DFT results

the gas-phase dissociation Ru(C6H6)(chd)⁺ → Ru(C6H6)⁺ + chd (chd: 1,3-cyclohexadiene) was studied in ωB97M-V//ωB97X-D3(BJ) (remark: not checked against measurements), where its reaction energy for dissociation at 0 K equals 3.37 eV.
NH2 adsorbed on AlN(0001), with NH2 on three in four of the top Al atoms and NH3 on the rest (undissociated, 1.00 molecules/nm²) was studied in r2SCAN+rVV10 (remark: not checked against measurements; the slab has an unscreened polarization field), where its ΔE$_{ads}$ (negative means binding) equals -0.23 eV.